First-principles data

| Crystal | Symmetry | Functional | Cell volume per atom [Å3/atom] |
|---|---|---|---|
| In2 K2 O5 Rb4 | C2/m | r2SCAN | 22 |
| NaAg2ThCl8 | P2/m | r2SCAN+rVV10 | 26 |
| Hf1 Pd1 Zn4 | P6/mmm | r2SCAN | 15 |
| Ac1 P4 Pa1 Sr2 | P2/m | r2SCAN+rVV10 | 28 |
| Br1 F1 Hg3 | Imm2 | r2SCAN+rVV10 | 27 |
| Ga3 Rh2 Sr4 | C2/m | r2SCAN | 27 |
| As4 Cu2 Hf2 Pd2 Zr1 | Pm | r2SCAN | 18 |
| O4 P1 Rb1 Zn1 | P21 | r2SCAN | 15 |